{"compound": "Ta4N3", "space_group": "I4/mmm", "system": "C hopping between interstitial positions, on the way C takes a site of N and pushes that atom out, at the highest saddle for diffusion in three dimensions, C next to 4 Ta, host N displaced off the lattice sites", "method": "r2SCAN", "shortest C-Ta distance [Å]": 1.91, "distance of C from the nearest ideal Ta site (an occupied one) [Å]": 1.38, "distance of C from the nearest vacated N site [Å]": 1.6, "length of C's hop [Å]": 3.09}